Computed values

* SiO2(101) (α-cristobalite, 4.9 single silanols/nm²), gain peak (mostly the O-H stretch of weakly hydrogen-bonded OH bonded to Si; the 2nd highest in wavenumber of 4 such) in the infrared difference spectrum (after less before, reacting groups only, field normal to the surface, 20 cm-1 line width) of the step O-H* + MoOCl4 → O-MoOCl3* + HCl, cell area 1.6 nm²: r²SCAN+rVV10 (remark: not checked against measurements; the product may have lower forms) IR band strength gained per cell, quoted for a single line with the same peak height 13 km/mol
* low-density non-crystalline InGaZnO4 (mass density 4.75 g/cm³), Ga atom (with a share of the trapped electrons; neighbours O at 1.77, 1.89, 1.90 and 1.92 Å; nearest metal Ga at 2.70 Å; 2.16 Å from the defect) at an O vacancy (charge 0; the missing O was bonded to 1 In, 2 Ga and 1 Zn; nearest metals Ga at 1.6 Å, In at 2.1 Å, Ga at 2.2 Å, Zn at 2.5 Å and Ga at 2.9 Å): LAK ΔSCF on r²SCAN geometries (remark: not checked against measurements; a learned potential made the glass) Ga 2p core-level binding energy shift relative to the Ga average in the defect-free film -0.42 eV
* amorphous HfO2 with 6.7 F per nm², C atom (bonded to 3 H and Si; one of 3 alike) of intact adsorbed SiMe3(NMe2), coverage 0.84 per nm²: PBEsol ΔSCF on r²SCAN+rVV10 geometries (remark: its lab check passed, but had no case like this; one small patch, and a learned potential made the glass; the surface is metastable, as it has a lower form) C 1s binding energy (referenced to the vacuum level of the adsorbate-free surface, calibrated to one measured line) 290.24 eV
* Si(100)-(2×1) slab fully H-capped at the dimers, one H per dimer atom, etch step (*Si)2(*SiH)SiH + H2O2(g) → (*Si)2SiH(OH) + *SiH(OH) (H2O2 breaking the Si-Si dimer bond), 1.18 nm² surface cell: HSE06-D3(BJ)//r²SCAN+rVV10 (remark: not checked against measurements) E_ads of the reactant prior to reaction (more negative = stronger binding) -0.21 eV, best-site reaction energy, ΔE_r, with the separated reactants as the zero of energy -5.14 eV
* bare Ru(0001), reaction Hf(NEtMe)4 → C12H31HfN4* + H* (by C-H scission; Hf(NEtMe)4 = tetrakis(ethylmethylamido)hafnium) at a full inhibitor layer of butanal (bound by butanal → C4H7O* + ½ H2; 3.8 per nm²), less one molecule per cell,, 1.57 nm² cell, gas at 10 Pa: transition-state theory on optB88-vdW//r²SCAN+rVV10 (remark: not checked against measurements; assumes that the H is carried off; the inhibitors move aside, over an unknown barrier; with estimated vibrations) log₁₀ of the net reaction rate per surface site (s⁻¹) at 150 °C, side reactions ignored 1.3, log₁₀ of the net reaction rate per surface site (s⁻¹) at 250 °C, side reactions ignored -0.3, log₁₀ of the net reaction rate per surface site (s⁻¹) at 350 °C, side reactions ignored -1.3
* HCOOH(ads) → CHOH(ads) + O(ads) on Mo(110) at an O precoverage of 6.2 nm⁻², surface cell area 1.12 nm²: r²SCAN+rVV10//rev-vdW-DF2 (remark: the same calculation in rev-vdW-DF2 missed its lab check on clean surfaces' barriers; the barrier may be too high, as the path starts above the reactants' lowest state) activation barrier for the back reaction starting from separately adsorbed products 1.57 eV, ΔE_a,app (covered − clean), with gas-phase reference states 0.49 eV
* bare α-Al2O3(0001), C atom (bonded to H, 2 C and Ru; one of 10 alike) of intact adsorbed RuCp2, coverage 0.73 per nm²: r²SCAN ΔSCF on r²SCAN+rVV10 geometries (remark: its lab check passed, but had no case like this) C 1s binding energy (referenced to the vacuum level of the adsorbate-free surface, calibrated to one measured line) 290.35 eV
* adsorbate-free TiN(100), ordered monolayer of the thiol C6H6S (R-SH → RS* + ½ H2, R = phenyl): r²SCAN+rVV10 on rev-vdW-DF2 geometries (remark: not checked against measurements; a small difference, which magnifies errors) energy change per molecule added on taking the packing density from 3.20 to 3.74 per nm² (negative if energy is released) -0.9 eV, energy change per molecule added on taking the packing density from 3.74 to 4.48 per nm² (negative if energy is released) -0.5 eV